compound & space group & system & observed & functional & remark & result \\
\hline
cesium silver indium chloride double perovskite & Fm-3m & - & - & mTASK & - & calculated energy gap 2.23 eV \\
Zr$_2$WN & P6$_3$/mmc, hexagonal & - & - & DFT-LDA & - & average DOS within approximately ±0.2 eV of the Fermi level 0.844 states/eV per atom \\
Cd5SeTe4 & R-3m & - & - & optB86b-vdW & doubtful: it includes the strain energy of another functional's geometry & formation energy -0.31 eV atom⁻¹ \\
MgZn$_5$Se$_6$ & P3m1, trigonal & - & - & PET-OMAD-S (machine-learned potential) & - & single-crystal elastic constant C44 20.14 GPa; ν$_{VRH}$ 0.317; longitudinal acoustic velocity (polycrystalline average) 4.303 km s⁻¹; transverse acoustic velocity v$_T$ in polycrystalline form 2.229 km s⁻¹; Debye temperature from elastic wave velocities 261.4 K \\
CuAu-ordered GaAlN$_2$ & - & under 3 GPa & - & DFT (r2SCAN) & without LO-TO splitting & maximum zone-center phonon frequency (no LO-TO splitting) 721 cm^-1 \\
Hf$_3$S$_5$Se & Cm, monoclinic & - & - & HSE06+D3(BJ) & without LO-TO splitting & maximum zone-center phonon frequency (no LO-TO splitting) 341 cm^-1 \\
Ge5SSe4 & I4/mmm & - & - & MACE-MPA-0 (machine-learned potential) & - & minimum optical phonon frequency ω$_{min}$ at the Γ point (imaginary modes negative) -104.8 cm^-1 \\
YRhPdZn & F$\bar{4}$3m, cubic & - & - & DFT (r2SCAN) & - & calculated energy gap 0.00 eV \\
HfV$_2$Ga$_4$ & I4/mmm, tetragonal & - & - & DFT (PBEsol) & doubtful & phonon-limited in-plane resistivity ρ$_{ab}$ at room temperature 39.91 uOhm cm; e-ph resistivity at room temperature (I ∥ c) 41.65 uOhm cm; λ$_e$-ph 0.179; conduction-electron mean free path at room temperature 9.527 nm \\
GaAlSeS & P3m1 & - & - & rev-vdW-DF2 & - & minimum optical phonon frequency ω$_{min}$ at the Γ point (imaginary modes negative) 71.58 cm^-1 \\
In$_6$PAs$_5$ & C222, orthorhombic & - & - & PET-OMAD-S (machine-learned potential) & without LO-TO splitting & maximum zone-center phonon frequency (no LO-TO splitting) 302 cm^-1 \\
YAgS$_2$ & P3m1, trigonal & - & - & DFT (PBEsol) & - & electron band mass 0.84 m0 \\
TiN & P6$_3$/mmc, hexagonal & P63/mmc before relaxation & TiN (face-centred cubic, Fm-3m): resistivity = 25 μΩ cm (298 K); TiN (rock-salt, Fm-3m): resistivity = 25 μΩ cm & DFT (r2SCAN) & - & phonon-limited in-plane resistivity ρ$_{ab}$ at room temperature 24.49 uOhm cm; e-ph resistivity at room temperature (I ∥ c) 12.70 uOhm cm; λ$_e$-ph 0.725; conduction-electron mean free path at room temperature 5.119 nm \\
BaSr$_2$NiS$_4$ & C2/c, monoclinic & - & - & hybrid DFT (HSE06) & not the ground state & atomic volume 26.4 A^3/atom \\
Mo$_2$Al & P$\bar{3}$m1, trigonal & - & - & DFT (PBEsol) & - & average DOS within approximately ±0.4 eV of the Fermi level 0.508 states/eV per atom; Γ-point frequency of the computational cell's topmost phonon branch 377.1 cm^-1 \\
Ti$_6$Cu$_2$RuZn$_3$ & Cmmm, orthorhombic & - & - & PET-OMat-S (machine-learned potential) & - & transverse acoustic velocity v$_T$ in polycrystalline form 2.597 km s⁻¹; Debye temperature from elastic wave velocities 351.5 K \\